Calculated properties

1. (100)-oriented orthorhombic SrSnO$_{3}$ surface (space group Pnma), t$_{film}$ = 11.6 Å: PBE mean NN distance 2.141 Å, film thickness measured between the outermost atomic centers 10.86 Å, shortest interatomic distance d$_{min}$ 1.969 Å